Simulation summary

Formula  Case  Theory  Remark  Initial-state contribution to the O 1s binding energy shift from the average over O atoms in the defect-free film [eV]  Initial-state ΔBE(O 1s) vs. the same atom without the defect [eV]
a-InGaZnO4 obtained at a quenching rate of 270 K ps⁻¹  O atom (bonded to 2 In and 1 Ga; to 3 In and 1 Ga without the defect; 2.84 Å from the defect) at an O vacancy holding one H (charge +1; as H on metal; the missing O was bonded to 2 In and 2 Zn; nearest metals Zn at 1.7 Å, Zn at 2.0 Å, In at 2.1 Å, In at 3.0 Å and In at 3.5 Å)  r²SCAN  not checked against measurements; a learned potential made the glass; without the cell's charged background, about 0.2 eV higher per unit of positive charge; with the core hole its sign may differ  -0.15  -0.17